Computed values

optB88-vdW//r2SCAN+rVV10 run on amorphous Si3N4, surface groups: 4.3 NH2/nm² + 4.3 NH/nm², HfCl4 adsorbed on a full inhibitor layer of 1,2,4-triazole (bound by triazole + NH2* → C2H2N3* + NH3; 3.4 per nm²), lateral cell area: 1.16 nm² (remark: not checked against measurements; one patch of a glass that a learned potential made; the slab has a lower form) finished: non-dissociative adsorption energy (negative if bound) = -1.54 eV
ωB97M-V//r2SCAN+rVV10 run on methyl-terminated amorphous SiO2 with residual OH (2.8 Si-CH3 and 1.4 OH per nm²), a model of SiOCH, RuO4 adsorbed on a full inhibitor layer of HCOOH (bound by HCOOH + OH* → CHO2* + H2O; 1.4 per nm²), less one molecule per cell,, lateral cell area: 1.45 nm² (remark: not checked against measurements; one patch of a glass that a learned potential made; the slab may have a lower form) finished: non-dissociative adsorption energy (negative if bound) = -0.56 eV
optB88-vdW//r2SCAN+rVV10 run on bare Cu(111), tetrakis(dimethylamido)hafnium adsorbed on a full inhibitor layer of hexafluoroacetylacetone (enol) (bound by Hhfac → C5HO2F6* + ½ H2; 2.7 per nm²), 1.48 nm² cell (remark: not checked against measurements) finished: non-dissociative adsorption energy (negative if bound) = -0.83 eV
optB88-vdW//r2SCAN+rVV10 run on amorphous Al2O3 surface bearing 7.2 OH groups per nm², MoO2Cl2 adsorbed on a full inhibitor layer of hexamethyldisilazane (bound by SiMe3(NHSiMe3) + H* → SiC3H9* + SiC3H11N; 2.7 per nm²), lateral cell area: 1.11 nm² (remark: not checked against measurements; one patch of a glass that a learned potential made; the slab has a lower form) finished: non-dissociative adsorption energy (negative if bound) = -0.64 eV
HSE06-D3(BJ)//r2SCAN+rVV10 run on amorphous HfO2 surface bearing 6.7 OH groups per nm², trimethylindium adsorbed, lateral cell area: 1.19 nm² (remark: not checked against measurements; one patch of a glass that a learned potential made) finished: non-dissociative adsorption energy (negative if bound) = -1.37 eV
r2SCAN+rVV10 run on bare Mo(110), H2 adsorbed on a full inhibitor layer of 1,3-dimethylimidazol-2-ylidene (bound by IMe → C5H7N2* + ½ H2; 2.6 per nm²), 1.54 nm² cell (remark: this method missed its lab check on layers' densities and losses) finished: non-dissociative adsorption energy (negative if bound) = -0.09 eV
optB88-vdW//r2SCAN+rVV10 run on clean W(110) surface, tetrakis(dimethylamido)hafnium adsorbed on a full inhibitor layer of 1,2-ethanedithiol (bound by ethanedithiol → C2H4* + 2 S* + H2; 2.0 per nm²), lateral cell area: 1.48 nm² (remark: not checked against measurements; the inhibitors move aside, over an unknown barrier) finished: non-dissociative adsorption energy (negative if bound) = -1.11 eV
optB88-vdW//r2SCAN+rVV10 run on clean Ru(0001) surface, HfI4 adsorbed on a full inhibitor layer of acetylacetone (enol) (bound by Hacac → C5H7O2* + ½ H2; 2.5 per nm²), less one molecule per cell,, lateral cell area: 1.57 nm² (remark: not checked against measurements) finished: non-dissociative adsorption energy (negative if bound) = -1.89 eV
rev-vdW-DF2//r2SCAN+rVV10 run on hydroxylated monoclinic ZrO2(-111), with 4.5 bridging OH per nm², H2 adsorbed on a full inhibitor layer of acetic acid (bound by AcOH + OH* → C2H3O2* + H2O; 4.5 per nm²), 1.33 nm² cell (remark: r2SCAN+rVV10 missed its lab check on layers' densities and losses) finished: non-dissociative adsorption energy (negative if bound) = -0.19 eV
r2SCAN+rVV10 run on bare TiN(100), bis(tert-butylimido)bis(dimethylamido)molybdenum adsorbed on a full inhibitor layer of acetic acid (bound by AcOH → C2H3O2* + ½ H2; 5.6 per nm²), 1.78 nm² cell (remark: not checked against measurements; its electronic state is in doubt) finished: non-dissociative adsorption energy (negative if bound) = -0.61 eV
r2SCAN+rVV10 run on Si(100)-(2×1):H with one H per dimer atom, (cyclopentadienyl)trimethoxohafnium adsorbed, lateral cell area: 1.18 nm² (remark: not checked against measurements) finished: non-dissociative adsorption energy (negative if bound) = -0.55 eV